crystal; space group; system; method; remark; result
Fe3CoPt2; P2/m; -; PBEsol; -; magnetic moment 1.78 μB per atom
monoclinic C7H6Bi2; P21, #4; -; MS0; doubtful; hole mass (harmonic mean over directions) 0.898 m_e
orthorhombic CSi3; Pmmn, #59; -; HSE06; -; density of states within about 0.2 eV of the Fermi level 0.018 states/eV per atom
MnIrO4; P2/m; +2% biaxial strain in the (100) plane, other dimensions held; mBEEF; doubtful; "density of states within about 0.2 eV of the Fermi level 0.350 states/eV per atom; spin polarisation near the Fermi level 63.83 %; largest spin moment on one atom 3.086 μB"
orthorhombic Cu5W; Amm2, #38; -4.5% biaxial strain in the (100) plane; PBEsol; -; "density of states within about 0.2 eV of the Fermi level 0.516 states/eV per atom; energy relative to the unstrained cell 67.83 meV/atom; mean in-plane stress, positive in tension -21.76 GPa"
monoclinic Ge3Nb2Zr2; C2/m, #12; -; HSE06; -; volume 18.3 Å³ per atom
tetragonal AuBi2CuSr4; P4/mmm, #123; -; MACE-MPA-0 (machine-learned potential); -; volume 32.0 Å³ per atom
rhombohedral ClCsSe3; R3m, #160; -; PBEsol; without LO-TO splitting; highest zone-center phonon 297 cm⁻¹
Sn5Ge3O8; P4mm; +1.5% biaxial strain in the (001) plane; LDA; -; hole mass (harmonic mean over directions) 1.569 m_e
tetragonal BiGaSn; I4mm, #107; +1% biaxial strain in the (100) plane, other dimensions held; r2SCAN; -; "density of states within about 0.2 eV of the Fermi level 0.493 states/eV per atom; mean Fermi velocity 11.11 10⁵ m/s; energy relative to the unstrained cell 1.670 meV/atom; mean in-plane stress, positive in tension 0.943 GPa"
trigonal AsB3Sb2; P3m1, #156; -; PBEsol; -; volume 16.4 Å³ per atom
Al3Se2S; C2/m; C2/m order; r2SCAN; -; volume 19.1 Å³ per atom